First-principles data

Q: What does LAK on r²SCAN geometries give for an O atom (bonded to 4 In at 2.09 to 2.56 Å) in a-In-Ga-O (cation ratio In:Ga = 3:1) (melt-quench model no. 6, without defects) (remark: such values missed their lab check; a learned potential made the glass; the sign means little, as η is near 1)?
A: The C_Q (e²qQ/h) of ¹⁷O is -2.15 MHz.

Task: estimate the RPBE on r²SCAN geometries result for the recoil ejection of SiCl from the surface of 2×1-reconstructed Si₀.₅Ge₀.₅(100) with one H on each dimer atom, modified by H-to-Cl replacement at 3.3 per nm² (outward momentum normal to the surface imparted to the entire SiCl moiety, attached via 3 Si–Ge bonds with its Si lying 1.93 Å beneath the topmost atom, 1.22 nm² simulation cell, 0 K) (remark: not checked against measurements).
Answer: ΔE for removal of neutral SiCl to infinity (all atoms frozen) 4.93 eV

Task: estimate the DD-RSH-CAM result for C at the O position in alpha-NbO₂ (I4₁/a, No. 88) (16f position, CN = 3 (Nb), average neighbour distance 2.04 Å) (remark: a lower state may be missing; a charge may not be stable).
Answer: zero-phonon energy for hole capture at a centre of charge -1 0.98 eV, Franck–Condon shift for hole capture at charge -1 0.59 eV, ⟨ħω⟩ (h⁺ capture, initial q = -1) 61 meV, lower bound on the Huang–Rhys factor S for hole capture in charge state -1 9.7 and classical barrier for nonradiative hole capture in charge state -1 0.07 eV

Q: What does PBEsol on rescaled r²SCAN geometries give for a free-standing [101̄0] nanowire (d = 0.56 nm) of Re (P6₃/mmc, No. 194) (8 atoms per period)?
A: The density of states at the Fermi level is 1.12 states/(eV atom).

Task: estimate the r²SCAN with half a core hole result for an O atom (neighbours Zn at 1.96 Å (which has 4 O), Zn at 1.98 Å (4 O), Zn at 2.01 Å (4 O), In at 2.20 Å (6 O); 2.57 Å from the defect) at an O vacancy (charge 0; the missing O was bonded to 1 Ga and 3 Zn; nearest metals Ga at 1.4 Å, Zn at 1.7 Å, Zn at 2.0 Å, Zn at 2.2 Å and In at 2.9 Å) in amorphous In-Ga-Zn-O (In:Ga:Zn = 1:1:2) (1 eV broadening applied, energy calibrant: measured ZnO peak) (remark: such values missed their lab check; a learned potential made the glass).
Answer: O K-edge onset energy (σ = 0.25 Mb) 531.60 eV, center of gravity of the O K-edge absorption from 528 to 548 eV 539.03 eV, oxygen K-edge absorption peak energy (1st of 3 peaks) 533.7 eV, photon energy of O K-edge absorption peak 2 of 3 541.4 eV and hν at O K-edge XAS peak 3 of 3 543.2 eV

Task: estimate the r2SCAN result for a vacancy of O next to interstitial H in ZrSiO4 (I41/amd) (charge -3) (remark: such values missed their lab check, which had only other elements).
Answer: initial-state Zr 3d core-level shift ΔEB with respect to the perfect crystal for the atom at 1.6 Å from the defect centre -3.51 eV and initial-state Zr 3d core-level shift ΔEB with respect to the perfect crystal for the atom at 2.1 Å from the defect centre -2.19 eV

Task: estimate the r2SCAN result for interstitial Cl in a non-crystalline In-Ga-Zn mixed oxide (In:Ga:Zn = 2:2:1 by moles of metal) (remark: a learned potential made the glass; not checked against measurements; a lower hop is often missed; one hop doesn't show how mobile it is).
Answer: σ_site of the lowest single-jump barrier for Cl migration, charge -1 0.60 eV

Task: estimate the harmonic transition-state theory on RPBE//rev-vdW-DF2 result for HCOOH(a) → HCO(a) + OH(a) on chlorine-precovered molybdenum (321) at 7.2 Cl nm⁻² (in-plane cell area 1.11 nm²) (remark: any barrier to entering the layer is left out).
Answer: log10 of the reactive sticking coefficient at 300 °C, neglecting site blocking by the layer -11.7